{"compound": "(0 1 0) monoclinic ordered PbS0.2Se0.4Te0.4 surface", "space_group": "C2/m", "system": "4.4 Å thick layer", "method": "DFT-r2SCAN", "surface energy γ [J m-2]": 0.2}
{"compound": "SrYCr2O8", "space_group": "I-4m2", "method": "DFT-PBEsol", "electronic density of states near the Fermi level (within about 0.4 eV) [states/eV per atom]": 0.466, "spin polarization near the Fermi level [%]": 57.19, "maximum atom-resolved spin moment [Bohr magnetons]": 0.347}
{"compound": "monoclinic CeY3Rh4P4", "space_group": "C2", "method": "DFT-HSE06", "E_form [eV atom⁻¹]": -1.5}
{"compound": "(1 1 0) monoclinic Y2V2O7 surface", "space_group": "C2/m", "system": "16.0 Å thick layer", "method": "DFT-PBEsol", "electron affinity (EA) [eV]": 3.0}
{"compound": "hexagonal ErCuPb", "space_group": "P63mc", "method": "HISS", "net spin moment [Bohr magnetons per atom]": 1.0}
{"compound": "tetragonal NiHfAs2", "space_group": "P4/nmm", "method": "DFT-PBEsol", "electronic density of states near the Fermi level (within about 0.2 eV) [states/eV per atom]": 0.517}
{"compound": "K4MnBr6", "space_group": "R-3c", "method": "PBEsol+DMFT", "maximum dynamically screened moment of a d shell in the paramagnetic state [Bohr magnetons]": 4.879, "instantaneous d-shell moment (maximum over sites) [Bohr magnetons]": 4.891}
{"compound": "orthorhombic YMnSi", "space_group": "Pnma", "system": "neutral missing manganese atom (v(Mn)), periodic cell with 24 atoms", "method": "DFT-r2SCAN", "average displacement of first-nearest-neighbor atoms away from the defect site [Å]": 0.096, "maximum host-atom displacement [Å]": 0.235}